Simulation summary

| formula | symmetry | functional | result |
|---|---|---|---|
| Mn2Ge | P-62m | DFT-PBEsol | elastic constant C13 125.3 GPa; elastic constant C33 165.4 GPa; elastic constant C44 93.14 GPa; largest spin moment on one atom 2.986 μB; Poisson's ratio (Hill average) 0.314; longitudinal speed of sound in a polycrystal 5.497 km/s |
| ScHfN2 | #166 | DFT-PBEsol | elastic constant C13 131.1 GPa; elastic constant C33 464.7 GPa; elastic constant C44 192.9 GPa; Poisson's ratio (Hill average) 0.199; longitudinal speed of sound in a polycrystal 7.278 km/s; transverse speed of sound in a polycrystal 4.464 km/s |
| MgNi2Al | P4/mmm | DFT-PBEsol | elastic constant C13 109.7 GPa; elastic constant C33 136.6 GPa; elastic constant C44 99.13 GPa; Poisson's ratio (Hill average) 0.308; longitudinal speed of sound in a polycrystal 5.926 km/s; transverse speed of sound in a polycrystal 3.119 km/s |
| MgPbSe2 | R3m | DFT-PBEsol | elastic constant C13 38.28 GPa; elastic constant C33 118.5 GPa; elastic constant C44 29.97 GPa; Poisson's ratio (Hill average) 0.304; longitudinal speed of sound in a polycrystal 3.700 km/s; transverse speed of sound in a polycrystal 1.962 km/s |